When the reaction O-[C4H12NSi]* + Zr(NMe2)4 → O-Zr(NMe2)3* + [C4H12NSi]NMe2 (Zr(NMe2)4 = tetrakis(dimethylamido)zirconium) at a full inhibitor layer of bis(dimethylamino)dimethylsilane (bound by SiMe2(NMe2)2 + H* → SiC4H12N* + C2H7N; 2.1 per nm²), less one molecule per cell, on a-SiO2 (4.1 OH/nm²) (1.45 nm² cell) is calculated with HSE06-D3(BJ)//r2SCAN+rVV10 (remark: not checked against measurements; one patch of a glass that a learned potential made; the reference layer relaxed to a lower form; the slab has a lower form), the apparent barrier (transition state vs. separated reactants) is 0.66 eV, the activation barrier relative to the adsorbed state is 1.58 eV, the reaction energy from the separated reactants to the adsorbed products is -0.89 eV and the reaction energy to the fully separated products, referenced to the separated reactants is -0.45 eV.